MACE-MPA-0 (machine-learned potential) predicts that a 2D sheet of ordered Mo₀.₂₅W₀.₇₅Se₁.₅Te₀.₅ has a ΔE_mix vs. isostructural 2D W₂Se₃Te and 2D Mo₂Se₃Te of -2.594 meV atom⁻¹.
MACE-MPA-0 (machine-learned potential) predicts that a sheet of Mo3WSe6Te2 has a ΔE_mix vs. isostructural 2D W₂Se₃Te and 2D Mo₂Se₃Te of -4.579 meV atom⁻¹.
Stillinger-Weber (force field) gives a 2D sheet of ordered Mo₀.₅W₀.₅Se₁.₅Te₀.₅ a ΔE_mix vs. isostructural 2D W₂Se₃Te and 2D Mo₂Se₃Te of 25.01 meV atom⁻¹.